Calculated properties

| Compound | Space group | Case | Theory | Remark | Result |
|---|---|---|---|---|---|
| Ru1 Ta1 | P4/mmm | (001) in-plane biaxial strain of +2%, no out-of-plane cell relaxation | DFT (PBE) | - | mean density of states in a window of roughly ±0.2 eV centred on E_F 1.077 states/eV per atom; average Fermi velocity 4.442 10⁵ m/s; E_strained − E_unstrained 22.07 meV/atom; mean in-plane stress (negative in compression) 10.43 GPa |
| Co2 Ni1 Pt1 | Cmmm | uniaxial strain ε = -2.25% along [001] | DFT (PBEsol) | - | mean density of states in a window of roughly ±0.2 eV centred on E_F 1.065 states/eV per atom; average Fermi velocity 3.301 10⁵ m/s; spin polarization near E_F -65.01 %; largest atomic spin magnetic moment 1.679 μB; E_strained − E_unstrained 7.757 meV/atom; uniaxial stress σ (positive in tension) -9.857 GPa |
| L11 CuNi | - | - | DFT-LDA | doubtful | mean density of states in a window of roughly ±0.2 eV centred on E_F 0.789 states/eV per atom |
| Hf1 N4 Nb3 | R3̄m | 6 GPa | vdW-DF-cx | - | mean density of states in a window of roughly ±0.2 eV centred on E_F 0.385 states/eV per atom |
| S1 Ta1 Te1 | P6̄m2 | - | DFT-LDA | - | mean density of states in a window of roughly ±0.2 eV centred on E_F 1.105 states/eV per atom |
| Cu6 Ga1 Pb1 | Pmm2 | uniaxial strain ε = -3% along [100] | r2SCAN meta-GGA | - | mean density of states in a window of roughly ±0.2 eV centred on E_F 0.275 states/eV per atom |
| Nb1 W5 | Cmmm | - | DFT (PBE) | - | mean density of states in a window of roughly ±0.2 eV centred on E_F 0.430 states/eV per atom; Hill-averaged shear modulus G_H 132.0 GPa; polycrystalline Young's modulus (Hill) 342.3 GPa |
| Mo1 N2 V1 | P3̄m1 | - | DFT (PBEsol) | - | mean density of states in a window of roughly ±0.2 eV centred on E_F 0.464 states/eV per atom; average Fermi velocity 4.974 10⁵ m/s |